First-principles data

We ran r2SCAN+rVV10 on r2SCAN geometries on cleavage along the (110) plane of TaN (space group Fm$\bar{3}$m, No. 225) (cut between atomic planes 1.55 Å apart, with Ta and N outermost on both sides) (remark: not checked against measurements; in r2SCAN the structure is unstable, or nearly so, even before it's strained; r2SCAN probably overstates the clean faces' magnetism) and found that its rigid-block cohesive strength estimated at the separation of maximum traction in r2SCAN is 40.3 GPa.